{"compound": "Nb7Co6 mu phase", "system": "+2% biaxial strain parallel to (0001)", "method": "PBEsol", "V/N [A^3/atom]": 14.2}